Simulation summary

1. ordered SnSe$_{0.5}$S$_{1.5}$, 2D slab, +0.75% in-plane biaxial strain: DFT-PBE ionization potential 6.58 eV
2. Co$_3$Sn$_2$S$_2$ (space group R-3m), non-spin-polarized: LDA+U energy relative to the ferromagnetic start -52.35 meV per Co atom